Task: estimate the r2SCAN result for AlB2-type ScB2 (P6/mmm).
Answer: phonon cutoff frequency 799 1/cm, arithmetic mean of the phonon frequencies 488 1/cm, Debye temperature θD from the average phonon frequency 937 K, largest gap in the phonon spectrum 0 1/cm, zero-point vibrational energy (ZPVE) 90.8 meV atom⁻¹ and specific heat cv at 298 K 0.720 J/(g K)
In experiments on ScB2 (P6/mmm), the Debye temperature is 550 K (calorimetric, low temperature, acoustic modes only convention, low-temperature heat capacity).

Q: What does r²SCAN+U+rVV10 give for cesium thallium manganese chloride (CsTl2MnCl5) (No. 140)?
A: The phonon cutoff frequency is 328 1/cm, the highest long-wavelength LO phonon frequency ωLO is 328 1/cm, the arithmetic mean of the phonon frequencies is 108 1/cm, the Debye temperature θD from the average phonon frequency is 208 K, the largest gap in the phonon spectrum is 120 1/cm and the zero-point vibrational energy (ZPVE) is 20.1 meV atom⁻¹.

Q: What does r2SCAN give for SmSnF7 (P21/c)?
A: The phonon cutoff frequency is 647 1/cm, the arithmetic mean of the phonon frequencies is 271 1/cm, the Debye temperature θD from the average phonon frequency is 519 K, the largest gap in the phonon spectrum is 84 1/cm, the zero-point vibrational energy (ZPVE) is 50.3 meV atom⁻¹ and the specific heat cv at 298 K is 0.471 J/(g K).

Task: estimate the r2SCAN result for skutterudite iridium triphosphide.
Answer: phonon cutoff frequency 521 1/cm, arithmetic mean of the phonon frequencies 318 1/cm, Debye temperature θD from the average phonon frequency 610 K, largest gap in the phonon spectrum 38 1/cm, zero-point vibrational energy (ZPVE) 59.2 meV atom⁻¹ and specific heat cv at 298 K 0.284 J/(g K)

Q: What does r²SCAN+rVV10 give for barium tin sulfide (BaSn3S4) (No. 63) (remark: has imaginary modes; may be too low, without LO-TO splitting)?
A: The phonon cutoff frequency is 293 1/cm.

Q: What does r2SCAN give for DyTiO3Cl (C2/m)?
A: The phonon cutoff frequency is 815 1/cm, the highest long-wavelength LO phonon frequency ωLO is 815 1/cm, the arithmetic mean of the phonon frequencies is 324 1/cm, the Debye temperature θD from the average phonon frequency is 621 K, the largest gap in the phonon spectrum is 0 1/cm and the zero-point vibrational energy (ZPVE) is 60.2 meV atom⁻¹.

Q: What does r²SCAN+U give for strontium manganese oxide (SrMn6O11) (No. 36)?
A: The phonon cutoff frequency is 680 1/cm, the arithmetic mean of the phonon frequencies is 370 1/cm, the Debye temperature θD from the average phonon frequency is 709 K, the largest gap in the phonon spectrum is 0 1/cm, the zero-point vibrational energy (ZPVE) is 68.8 meV atom⁻¹ and the specific heat cv at 298 K is 0.572 J/(g K).

Task: estimate the r²SCAN+U result for pyrochlore Mn2Hg2SF6 (remark: has imaginary modes; may be too low, without LO-TO splitting).
Answer: phonon cutoff frequency 448 1/cm

Task: estimate the r2SCAN result for delta-diyttrium trisulfide.
Answer: phonon cutoff frequency 365 1/cm, highest long-wavelength LO phonon frequency ωLO 365 1/cm, arithmetic mean of the phonon frequencies 196 1/cm, Debye temperature θD from the average phonon frequency 377 K, largest gap in the phonon spectrum 0 1/cm and zero-point vibrational energy (ZPVE) 36.5 meV atom⁻¹

Q: What does r2SCAN give for vanadium(II) sulfide (VS) (No. 194)?
A: The phonon cutoff frequency is 372 1/cm, the arithmetic mean of the phonon frequencies is 243 1/cm, the Debye temperature θD from the average phonon frequency is 466 K, the largest gap in the phonon spectrum is 30 1/cm, the zero-point vibrational energy (ZPVE) is 45.2 meV atom⁻¹ and the specific heat cv at 298 K is 0.532 J/(g K).

Q: What does r2SCAN give for SrK2P2O6 (No. 12)?
A: The phonon cutoff frequency is 1159 1/cm, the highest long-wavelength LO phonon frequency ωLO is 1158 1/cm, the arithmetic mean of the phonon frequencies is 389 1/cm, the Debye temperature θD from the average phonon frequency is 746 K, the largest gap in the phonon spectrum is 248 1/cm and the zero-point vibrational energy (ZPVE) is 72.4 meV atom⁻¹.

Task: estimate the r2SCAN result for strontium phosphide (SrP3) (No. 12) (remark: may be too low, without LO-TO splitting).
Answer: phonon cutoff frequency 447 1/cm

Q: What does r²SCAN+rVV10 give for AuGe2S2 (C2/m)?
A: The phonon cutoff frequency is 411 1/cm.

Q: What does r²SCAN+U give for Fe2SiO4 (R-3)?
A: The phonon cutoff frequency is 949 1/cm, the highest long-wavelength LO phonon frequency ωLO is 945 1/cm, the arithmetic mean of the phonon frequencies is 411 1/cm, the Debye temperature θD from the average phonon frequency is 788 K, the largest gap in the phonon spectrum is 214 1/cm and the zero-point vibrational energy (ZPVE) is 76.4 meV atom⁻¹.
As measured, Fe2SiO4 (Pnma) has a Debye temperature of 511 K (300 K, from elastic constants).

Task: estimate the r²SCAN+rVV10 result for orthorhombic caesium lead bromide.
Answer: phonon cutoff frequency 155 1/cm, highest long-wavelength LO phonon frequency ωLO 155 1/cm, arithmetic mean of the phonon frequencies 73 1/cm, Debye temperature θD from the average phonon frequency 141 K, largest gap in the phonon spectrum 0 1/cm and zero-point vibrational energy (ZPVE) 13.6 meV atom⁻¹

Task: estimate the r²SCAN+rVV10 result for CmHBr2 (No. 194).
Answer: phonon cutoff frequency 1193 1/cm, highest long-wavelength LO phonon frequency ωLO 1193 1/cm, arithmetic mean of the phonon frequencies 340 1/cm, Debye temperature θD from the average phonon frequency 651 K, largest gap in the phonon spectrum 621 1/cm and zero-point vibrational energy (ZPVE) 63.2 meV atom⁻¹